Simulation summary

According to B3LYP-D4/C-PCM, the intermediate (IM) on the aqueous-phase pathway for In–O bond breaking by H2SO4 in the In(OH)2(H2O)-OIn(OH)2(H2O) cluster model of In2O3 (3 further explicit waters, etchant at 1 mol/L, its parts already together, a path on which the metal first binds the new group; at this point: with the bond whole and a new group other than water on the metal) has an In–O(leaving group) distance of 2.172 Å.
According to B3LYP-D4/C-PCM, the third transition state in the aqueous cleavage of the In-O bond of In(OH)2(H2O)-OSi(OH)3 (a cluster model of a silicate of In) by HCl (3 further explicit waters, etchant at 1 mol/L, its parts already together, a path on which the metal first binds the new group; at this point: In-O breaks) has an In–O(leaving group) distance of 2.869 Å and a magnitude of the imaginary frequency ν‡ of 50 cm⁻¹.